Computed values

Within PBEsol, a Cs2MnCl6(110) slab (Fm-3m) (3.6 Å slab) is found to have a CBM depth below vacuum of 4.8 eV.

Within HSE06, a two-dimensional (2D) nanosheet of Ge2Sb4STe7 (Pm) (1-layer) (remark: doubtful) is found to have a CBM depth below vacuum of 5.0 eV.

Within rVV10, a two-dimensional (2D) nanosheet of In3GaSe3S (Pm) (1-layer) (remark: doubtful) is found to have a CBM depth below vacuum of 4.7 eV.

Within LDA, an InGa2Sb3(010) slab (Cmc21) (11.4 Å slab) is found to have a CBM depth below vacuum of 4.3 eV.

Within HSE06+D3, a sheet of InBr3 (C2/m) (1 layer) is found to have a CBM depth below vacuum of 3.9 eV.

Within HSE06, a CuHg2InSe4(010) slab (Cm) (4.2 Å slab) is found to have a CBM depth below vacuum of 3.7 eV.

Within r2SCAN, a cotunnite PbCl2(001) slab (Pnma) (5.0 Å slab) is found to have a CBM depth below vacuum of 4.7 eV.

Within HSE06, a LaHfSbO6(11-20) slab (P312) (5.4 Å slab) is found to have a CBM depth below vacuum of 3.5 eV.

Within HISS+SOC, a MgSbSe2I(010) slab (C2/m) (4.0 Å slab) is found to have a CBM depth below vacuum of 3.7 eV.

Within PBEsol, an In2PAs(010) slab (Pmn21) (17.0 Å slab) is found to have a CBM depth below vacuum of 4.3 eV.

Within PBEsol, a KNa2VO4(100) slab (I-42m) (5.7 Å slab) is found to have a CBM depth below vacuum of 2.2 eV.

A two-dimensional (2D) nanosheet of RhSbSe4 (C2/m) (1-layer) was studied in HSE06+D3, where its CBM depth below vacuum equals 4.8 eV.

Within HSE06+D3(BJ), a two-dimensional (2D) nanosheet of Zr2TiS4Se2 (Cm) (2L) (remark: doubtful) is found to have a CBM depth below vacuum of 5.2 eV.

Within PBEsol, a tetragonal Cu2CdGeSe4(100) slab (14.3 Å slab) is found to have a CBM depth below vacuum of 5.0 eV.

Within r2SCAN, a GaAl2AsSb2(010) slab (Cm) (6.4 Å slab) is found to have a CBM depth below vacuum of 4.8 eV.

a Ba2MgB2S6(100) slab (C2/m) (14.9 Å slab) was studied in MGGAC, where its CBM depth below vacuum equals 2.3 eV.

Within HISS, a RbSnInCl6(11-20) slab (P312) (7.0 Å slab) is found to have a CBM depth below vacuum of 2.7 eV.

a Sr2ZnNAs(010) slab (P21/m) (8.0 Å slab) was studied in r2SCAN, where its CBM depth below vacuum equals 2.5 eV.

Within mTASK, the (001) surface of scheelite-type ScVO4 (I41/a) (13.2 Å film) is found to have a CBM depth below vacuum of 4.6 eV.

Within PBEsol, the (11-20) surface of Cd2Hg3S2Te3 (R3m) (6.6 Å film) is found to have a CBM depth below vacuum of 4.2 eV.

Within HSE06, the (010) surface of Na2Cu2ZrS4 (C2/m) (7.4 Å film) is found to have a CBM depth below vacuum of 3.1 eV.

a KLiO(001) slab (Cmce) (12.8 Å slab) was studied in r2SCAN, where its CBM depth below vacuum equals 1.8 eV.

A two-dimensional (2D) nanosheet of 2H-VSe2 (1-layer) was studied in r2SCAN+D3(BJ)-ATM, where its CBM depth below vacuum equals 5.2 eV.

a beta1-K2UF6(10-10) slab (5.7 Å slab) was studied in r2SCAN, where its CBM depth below vacuum equals 2.7 eV.